Simulation summary

Calculations on thermal ALD of CoAl on Al/Co-terminated CoAl(110) from Co(acac)2, then AlH3(N(CH3)3) (doses: 10 Pa for 2 s then 100 Pa for 10 s, with 5 s purges, acac: acetylacetonate) with a mean-field microkinetic model on RPBE//rev-vdW-DF2 (worse than guessing on published processes) (remark: this model missed its lab check; the model has no sink for the precursor's carbon, so any that stays limits growth; the cycles deposit an excess of the co-reactant's metal; the co-reactant alone keeps depositing its own metal) yield a net Al growth per cycle (100 °C) of 73 atoms/nm², a net Co growth per cycle (100 °C) of 0.00 atoms/nm², a net Al growth per cycle (200 °C) of 31000 atoms/nm², a net Co growth per cycle (200 °C) of 0.00 atoms/nm², a net Al growth per cycle (300 °C) of 2.1e+06 atoms/nm² and a net Co growth per cycle (300 °C) of 0.00 atoms/nm².
With a mean-field microkinetic model on r2SCAN+rVV10//rev-vdW-DF2 (worse than guessing on published processes), we obtain for thermal ALD of NiAl on Al/Ni-terminated NiAl(110) from Ni(CO)4, then AlI3, then H2 (doses: 10 Pa for 2 s then 100 Pa for 10 s then 100 Pa for 10 s, with 5 s purges) (remark: this model missed its lab check; growth from the precursor alone may be false; the model has no sink for the precursor's carbon, so any that stays limits growth; unlimited, CVD-like growth from an endless supply of gas, off the film's composition, with solid C favoured; the precursor alone deposits more if its residues can form a compound) a net Al growth per cycle (300 °C) of 0.28 atoms/nm² and a net Ni growth per cycle (300 °C) of 7500 atoms/nm².
With a mean-field microkinetic model on r2SCAN+rVV10//rev-vdW-DF2 (worse than guessing on published processes), we obtain for thermal ALD of Al3Sc on Al/Sc-terminated Al3Sc(111) from Sc(Me-amd)Cp2, then Al(CH3CH(CH2)CH3)3 (doses: 10 Pa for 2 s then 100 Pa for 10 s, with 5 s purges, Me-amd: N,N'-dimethylacetamidinate) (remark: this model missed its lab check; the model has no sink for the precursor's carbon, so any that stays limits growth; the cycles deposit an excess of the co-reactant's metal, with solid AlN favoured; the co-reactant alone keeps depositing its own metal) a net Al growth per cycle (200 °C) of 4.3 atoms/nm², a net Sc growth per cycle (200 °C) of 0.00 atoms/nm², a net Al growth per cycle (300 °C) of 820 atoms/nm², a net Sc growth per cycle (300 °C) of 0.00 atoms/nm², a net Al growth per cycle (400 °C) of 43000 atoms/nm² and a net Sc growth per cycle (400 °C) of 0.023 atoms/nm².
Calculations on thermal ALD of Al3Ta on Al-terminated Al3Ta(110) from TaF5, then AlCl3, then H2 (doses: 10 Pa for 2 s then 100 Pa for 10 s then 100 Pa for 10 s, with 5 s purges) with a mean-field microkinetic model on optB88-vdW//rev-vdW-DF2 (worse than guessing on published processes) (remark: this model missed its lab check; saturation is unsure, as dense layers rebuild the surface; no growth of Al3Ta; that may be false, as this functional puts deposition too far uphill) yield a net Al growth per cycle (200 °C) of 0.00 atoms/nm², a net Ta growth per cycle (200 °C) of 0.00 atoms/nm², a net Al growth per cycle (300 °C) of 0.00 atoms/nm², a net Ta growth per cycle (300 °C) of 0.00 atoms/nm², a net Al growth per cycle (400 °C) of 0.00 atoms/nm² and a net Ta growth per cycle (400 °C) of 0.025 atoms/nm².
Calculations on thermal ALD of RhAl on Al/Rh-terminated RhAl(110) from RhCp(CO)2, then Al(CH3)3, then H2 (doses: 10 Pa for 2 s then 100 Pa for 10 s then 100 Pa for 10 s, with 5 s purges) with a mean-field microkinetic model on RPBE//rev-vdW-DF2 (worse than guessing on published processes) (remark: this model missed its lab check; the model has no sink for the precursor's carbon, so any that stays limits growth; self-limited growth, off the film's composition, with solid C favoured) yield a net Al growth per cycle (300 °C) of 0.34 atoms/nm² and a net Rh growth per cycle (300 °C) of 2.0 atoms/nm².
Calculations on thermal ALD growth of TiAl on Al-terminated γ-phase TiAl(110) by successive exposures to Ti(N(CH$_{3}$)$_{2}$)4, Al(CH$_{3}$)$_{3}$ and then H$_{2}$ (doses: 10 Pa for 2 s then 100 Pa for 10 s then 100 Pa for 10 s, with 5 s purges) with a mean-field microkinetic model on RPBE//rev-vdW-DF2 (worse than guessing on published processes) (remark: this model missed its lab check; the model has no sink for the precursor's carbon, so any that stays limits growth; saturation is unsure, as dense layers rebuild the surface; the cycles deposit an excess of the co-reactant's metal, with solid C favoured; the co-reactant alone keeps depositing its own metal) yield a net Al growth per cycle (400 °C) of 5.3 atoms/nm² and a net Ti growth per cycle (400 °C) of 0.00 atoms/nm².
Calculations on thermal ALD of RuAl on Al-terminated RuAl(100) from Ru(tmm)(CO)3, then Al(CH3)3, then H2 (doses: 10 Pa for 2 s then 100 Pa for 10 s then 100 Pa for 10 s, with 5 s purges, tmm: trimethylenemethane) with a mean-field microkinetic model on rev-vdW-DF2 (worse than guessing on published processes) (remark: this model missed its lab check; growth from the precursor alone may be false; the model has no sink for the precursor's carbon, so any that stays limits growth; no growth of RuAl, with solid C favoured; that may be false, as this functional puts deposition too far uphill; not yet steady) yield a net Al growth per cycle (300 °C) of 0.028 atoms/nm² and a net Ru growth per cycle (300 °C) of 0.011 atoms/nm².
Calculations on thermally activated (plasma-free) ALD of Al$_{3}$Ti on Al$_{3}$Ti(110) with Al termination, half-cycles in the order Ti(C$_{6}$H$_{6}$)$_{2}$, Al(C$_{2}$H$_{5}$)$_{3}$ (doses: 10 Pa for 2 s then 100 Pa for 10 s, with 5 s purges) with a mean-field microkinetic model on optB88-vdW//rev-vdW-DF2 (worse than guessing on published processes) (remark: this model missed its lab check; the model has no sink for the precursor's carbon, so any that stays limits growth; saturation is unsure, as dense layers rebuild the surface; no growth of Al3Ti, with solid TiC favoured; that may be false, as this functional puts deposition too far uphill; the lack of growth may be false, as a ligand can't leave in the model) yield a net Al growth per cycle (100 °C) of 0.00 atoms/nm² and a net Ti growth per cycle (100 °C) of 0.00 atoms/nm².